1. Sn$_3$S$_4$Se$_2$, two-dimensional (2D) nanosheet, +1% equibiaxial in-plane strain: DFT (PBEsol) (remark: doubtful) electron affinity 5.2 eV